Crystal	Case	Theory	Remark	Result
Mg substituting for Ni at the (110) twin boundary in MnP-type NiSi	1.47 solute atoms per nm²	PBEsol + Landauer transport	the same calculation in r2SCAN missed its lab check on pure metals' clean boundaries; may not be converged	excess specific resistance relative to the clean boundary 0.010 fΩ m²; area-normalized resistance 1.16 fΩ m²; mean electron reflection probability 41.8 %; specific Landauer conductance (per unit area) 0.3595 ×10¹⁵ S/m²
Si at the Σ3 (111)[1-10] symmetric tilt grain boundary (coherent twin) in fcc Rh	substituting for Rh, 5.33 solute atoms per nm²	r2SCAN + Landauer transport	this method missed its lab check on pure metals' clean boundaries; may not be converged	excess specific resistance relative to the clean boundary 0.3 fΩ m²; area-normalized resistance 0.373 fΩ m²; mean electron reflection probability 45.3 %; specific Landauer conductance (per unit area) 1.213 ×10¹⁵ S/m²
interstitial O at the asymmetric 77° grain boundary (9 -5 -4 -3)/(-3 8 -5 -7) in hcp Ru	site ranked 35 of 116 from the most stable by a learned potential, 1.09 solute atoms per nm²	r2SCAN + Landauer transport	this method missed its lab check on pure metals' clean boundaries; the solute changed the boundary's structure; it moved off that site as it relaxed	excess specific resistance relative to the clean boundary 0.078 fΩ m²; area-normalized resistance 0.782 fΩ m²; mean electron reflectivity seen from the (9 5̄ 4̄ 3̄) grain 53.8 %; mean electron reflectivity seen from the (3̄ 8 5̄ 7̄) grain 57.2 %; specific Landauer conductance (per unit area) 0.7090 ×10¹⁵ S/m²
Cl substituting for Si at the Σ3 (112)[1-10] symmetric tilt grain boundary in fluorite CoSi2	segregant areal density 0.96 nm^-2	LAK + Landauer transport	the same calculation in r2SCAN missed its lab check on pure metals' clean boundaries; may not be converged	excess specific resistance relative to the clean boundary -0.42 fΩ m²; area-normalized resistance 1.38 fΩ m²; mean electron reflection probability 52.7 %; specific Landauer conductance (per unit area) 0.3813 ×10¹⁵ S/m²
Mg substituting for Al at the Σ3 (112)[1-10] symmetric tilt grain boundary in CsCl-type NiAl	4.98 solute atoms per nm²	PBEsol + Landauer transport	the same calculation in r2SCAN missed its lab check on pure metals' clean boundaries; may not be converged	excess specific resistance relative to the clean boundary 0.078 fΩ m²; area-normalized resistance 0.359 fΩ m²; mean electron reflection probability 27.4 %; specific Landauer conductance (per unit area) 0.7630 ×10¹⁵ S/m²
RuAl (CsCl structure) Σ3 (112)[11̄0] STGB containing Zn substituted for Al	segregant areal density 4.59 nm^-2	LAK + Landauer transport	the same calculation in r2SCAN missed its lab check on pure metals' clean boundaries; may not be converged	excess specific resistance relative to the clean boundary 0.126 fΩ m²; area-normalized resistance 0.823 fΩ m²; mean electron reflection probability 52.9 %; specific Landauer conductance (per unit area) 0.6432 ×10¹⁵ S/m²
Ti at the Σ3 (112)[1-10] symmetric tilt grain boundary (coherent twin) in bcc Mo	substituting for Mo, 2.74 solute atoms per nm²	r2SCAN + Landauer transport	this method missed its lab check on pure metals' clean boundaries; the solute hardly binds there; the solute's site lies off the boundary plane; may not be converged	excess specific resistance relative to the clean boundary 0.103 fΩ m²; area-normalized resistance 0.764 fΩ m²; mean electron reflection probability 47.8 %; specific Landauer conductance (per unit area) 0.6259 ×10¹⁵ S/m²
W at the Σ5 (310)[001] symmetric tilt grain boundary in fcc Cu	substituting for Cu, 1.24 solute atoms per nm²	LAK + Landauer transport	the same calculation in r2SCAN missed its lab check on pure metals' clean boundaries; may not be converged	excess specific resistance relative to the clean boundary 0.252 fΩ m²; area-normalized resistance 0.409 fΩ m²; mean electron reflection probability 31.8 %; specific Landauer conductance (per unit area) 0.7770 ×10¹⁵ S/m²
Co at the Σ3 (111)[1-10] symmetric tilt grain boundary in bcc W	interstitial, 2.87 solute atoms per nm²	LAK + Landauer transport	the same calculation in r2SCAN missed its lab check on pure metals' clean boundaries; may not be converged	excess specific resistance relative to the clean boundary -0.39 fΩ m²; area-normalized resistance 1.29 fΩ m²; mean electron reflection probability 48.6 %; specific Landauer conductance (per unit area) 0.3783 ×10¹⁵ S/m²
W substituting for Sc at the Σ5 (210)[001] symmetric tilt grain boundary in L12 Al3Sc	0.89 solute atoms per nm²	r2SCAN + Landauer transport	this method missed its lab check on pure metals' clean boundaries; may not be converged	excess specific resistance relative to the clean boundary 0.1 fΩ m²; area-normalized resistance 1.64 fΩ m²; mean electron reflection probability 48.6 %; specific Landauer conductance (per unit area) 0.2963 ×10¹⁵ S/m²
copper at the symmetric [11̄0] tilt boundary Σ3 (112) of fcc iridium	substitutional at Ir site, 1.38 solute atoms/nm²	PBEsol + spin-orbit coupling + Landauer transport	the same calculation in r2SCAN missed its lab check on pure metals' clean boundaries; may not be converged	excess specific resistance relative to the clean boundary 0.092 fΩ m²; area-normalized resistance 0.694 fΩ m²; mean electron reflection probability 56.9 %; specific Landauer conductance (per unit area) 0.8197 ×10¹⁵ S/m²